Computed values

r²SCAN+rVV10 gives the etch step *OH + *OH → *O + H2O(g) (H2O forming from OH and a neighbouring OH; once the site has reacted with 2 HF) on amorphous-phase Al2O3 with a clean, unfunctionalized surface (at a site with one O that starts bonded to H at 0.97, Al at 1.86 and Al at 1.87 Å, whose 0.97 Å bond breaks, 1.11 nm² cell) (remark: one patch of a glass that a learned potential made; charges from the smooth valence density) a transition-state Bader charge q of the reacting hydrogen atom of 0.69 e. r²SCAN+rVV10 predicts that the reaction Al-N-H* + Ti(NMe2)4 → Al-N-Ti(NMe2)3* + HNMe2 (next cycle's ligand exchange; following N-H* + AlMe3 → N-AlMe2* + CH4 and then N-AlMe2* + NH3 → N-AlMe(NH2)* + CH4 and then N-AlMe(NH2)* + NH3 → N-Al(NH2)2* + CH4; the grafted Al is bonded to one N and two NH2 of the surface) on β-Si3N4(0001) with 6.0 NH2 and 6.0 NH per nm² (1.50 nm² cell) (remark: charges from the smooth valence density) has a transition-state Bader charge of the reacting hydrogen atom of 0.47 e and a transition-state Bader charge of the reacting titanium atom of 2.13 e.